Calculated properties

formula & space group & theory & CBM effective mass [m₀] \\
\hline
Fr$_5$HF$_4$ & I4/m & r2SCAN+rVV10 & 0.60 \\
Ra$_3$Te$_2$Se & P$\bar{3}$m1 & r2SCAN+rVV10 & 0.41 \\
RaCe2VO5 & Immm & r2SCAN+U & 1.10 \\
Na$_2$PSe$_2$S & C2/m & r2SCAN+rVV10 & 0.62 \\
La$_2$AgScSe$_5$ & Cmc2$_1$ & r2SCAN+rVV10 & 0.90 \\
AgCd$_2$GaO$_4$ & I$\bar{4}$2m & HSE06 + spin-orbit coupling & 0.22 \\
FeCrO$_2$Cl$_2$ & Pmm2 & r2SCAN+U+rVV10 & 9.10 \\
Na$_2$Rh$_2$GeS$_6$ & C2/m & r²SCAN & 0.97 \\
La$_4$Co$_3$MnO$_{12}$ & P$\bar{1}$ & r2SCAN+U & 1.60 \\
Mg$_2$Al$_4$Si$_5$O$_{18}$ & Cccm & r²SCAN & 0.51 \\
AuSbS$_2$ & R$\bar{3}$m & r2SCAN+rVV10 & 0.28 \\
K$_3$Tb$_3$PaS$_8$ & R$\bar{3}$m & r2SCAN+rVV10 & 0.85 \\